## gaseous CrI3, name: chromium triiodide
r2SCAN-D4//ωB97X-D3(BJ) results
remark: not checked against measurements; this method's vertical and adiabatic electronic energies are in an impossible order, so at least one is poor
adiabatic ionisation potential (AIP) for forming the rearranged cation: 9.27 eV